Simulation summary

When RbK2LaBr6 (R3) (+1% biaxial strain in the (0001) plane) is calculated with r²SCAN, the (0001) out-of-plane strain is -1.399 %. We ran r²SCAN on AuSn2Sb (R-3m) ((0001) in-plane biaxial strain of +2%) and found that its (0001) out-of-plane strain is -2.738 %.